First-principles data

Au7Bi in Fm-3m, neutral Au-on-Bi antisite, 32-atom cell, Au-rich / HSE06 hybrid DFT (remark: doubtful: it includes the strain energy of another functional's geometry) / defect formation enthalpy ΔH_f -0.12 eV